r²SCAN run on scandium gallium telluride (Sc4GaTe3) (P2/c, No. 13), (121) surface finished: work function = 3.6 eV